Task: estimate the DFT (r2SCAN) result for NbZn4Zr5 (space group P4/mmm).
Answer: unscreened Drude plasma energy 3.38 eV, smallest eigenvalue of the unscreened plasma frequency tensor 2.08 eV, energy of the lowest plasmon mode 15.89 eV, solar absorptance of an opaque sample 43 %, T_lum (film thickness 10 nm) 20 % and energy width ΔE of the hyperbolic window 0.00 eV

Q: What does DFT (r2SCAN) give for CaAu2Al2 (space group I4/mmm)?
A: The unscreened Drude plasma energy is 6.31 eV, the smallest eigenvalue of the unscreened plasma frequency tensor is 5.38 eV, the energy of the lowest plasmon mode is 8.44 eV, the plasmonic quality factor −ε_1/ε_2 at 633 nm is 1.2, the solar absorptance of an opaque sample is 28 % and the T_lum (film thickness 10 nm) is 35 %.

Q: What does DFT (r2SCAN) give for Mo8P5 (space group Pm)?
A: The unscreened Drude plasma energy is 2.93 eV, the smallest eigenvalue of the unscreened plasma frequency tensor is 1.72 eV, the energy of the lowest plasmon mode is 23.62 eV, the solar absorptance of an opaque sample is 41 %, the T_lum (film thickness 10 nm) is 19 % and the energy width ΔE of the hyperbolic window is 0.00 eV.

Q: What does DFT (r2SCAN) give for Au2Zn2Bi (space group I4/mmm)?
A: The unscreened Drude plasma energy is 6.88 eV, the smallest eigenvalue of the unscreened plasma frequency tensor is 5.41 eV, the energy of the lowest plasmon mode is 11.75 eV, the plasmonic quality factor −ε_1/ε_2 at 633 nm is 0.67, the solar absorptance of an opaque sample is 26 % and the T_lum (film thickness 10 nm) is 18 %.

Q: What does DFT (r2SCAN) give for Pd2Sn4Sb (space group R-3m)?
A: The unscreened Drude plasma energy is 6.34 eV, the smallest eigenvalue of the unscreened plasma frequency tensor is 6.14 eV, the energy of the lowest plasmon mode is 13.39 eV, the plasmonic quality factor −ε_1/ε_2 at 633 nm is 0.84, the solar absorptance of an opaque sample is 24 % and the T_lum (film thickness 10 nm) is 20 %.

Task: estimate the DFT (r2SCAN) result for Sc2RuGa3 (space group P63/mmc).
Answer: unscreened Drude plasma energy 2.24 eV, smallest eigenvalue of the unscreened plasma frequency tensor 2.13 eV, energy of the lowest plasmon mode 15.65 eV, solar absorptance of an opaque sample 46 %, T_lum (film thickness 10 nm) 21 % and energy width ΔE of the hyperbolic window 0.00 eV

Q: What does DFT (r2SCAN) give for Y4Pd12P (space group Im-3m)?
A: The unscreened Drude plasma energy is 2.95 eV, the energy of the lowest plasmon mode is 10.08 eV, the solar absorptance of an opaque sample is 47 %, the T_lum (film thickness 10 nm) is 19 % and the avg. Im ε_inter for λ from 800 to 2500 nm is 28.

Task: estimate the r2SCAN+rVV10 result for BiSbSn2 (space group R-3m).
Answer: unscreened Drude plasma energy 8.68 eV, smallest eigenvalue of the unscreened plasma frequency tensor 8.63 eV, energy of the lowest plasmon mode 5.03 eV, plasmonic quality factor −ε_1/ε_2 at 633 nm 2.3, solar absorptance of an opaque sample 12 % and T_lum (film thickness 10 nm) 16 %